First-principles data

PBEsol gives SnMgS₂ (R3̄m, no. 166) (at 2 GPa) (remark: without LO-TO splitting) a highest-frequency Γ mode without LO–TO splitting of 339 cm⁻¹. r²SCAN predicts that AlGaP₂ (P4̄m2, no. 115) (remark: without LO-TO splitting) has a highest-frequency Γ mode without LO–TO splitting of 440 cm⁻¹.